DFT results

monoclinic ordered Mg₀.₄Zn₀.₆O (Cm), point defect Al_Zn (site 1 of 2), 1 out of 9
functional: optB88-vdW
remark: doubtful: it includes the strain energy of another functional's geometry
substitutional energy: -2.35 eV

monoclinic Cd₅ZnS₃Se₃ (Cm), point defect v_Cd⁰ (site 2 of 5), pure-element reservoirs, 24-atom supercell
functional: LDA
remark: doubtful: it includes the strain energy of another functional's geometry
defect formation enthalpy ΔHf: 3.59 eV

hexagonal LaCu₄Ga₆ (P6̄m2), point defect Si_Ga (12-fold site), 1 out of 18
functional: optB88-vdW
remark: doubtful: it includes the strain energy of another functional's geometry
substitutional energy: 0.67 eV

monoclinic Hf₂PdNiSi₄ (Pm), point defect Ni_Pd⁰, pure-element reservoirs, 32-atom supercell
functional: r²SCAN
defect formation enthalpy ΔHf: 0.26 eV